DFT results

compound & symmetry & system & method & remark & local magnetic moment on the W atom in charge state -1, within its PAW sphere [μ_B] \\
\hline
Ge4Se3S & P-1 & W on Ge's site, an ordered alloy, on the 2i site with 1 S + 2 Se neighbours at a mean 2.53 Å & r2SCAN+rVV10 & the spin is unsure & 0.87 \\